| Crystal | Method | Remark | Result |
|---|---|---|---|
| Pd(111) on LiNbO3(11−20) (lithium niobate structure) | r²SCAN+rVV10 | - | interfacial distance 1.80 Å |
| Ag<sub>2</sub>F(01-11) [P-3m1] deposited on HfSe<sub>3</sub>(001) [P2<sub>1</sub>/m] | r²SCAN+rVV10 with HSE06 band edges | this method failed a lab check: a barrier's change between two metals on one substrate | n-type Schottky barrier 0.506 eV; p-type Schottky barrier 0.320 eV |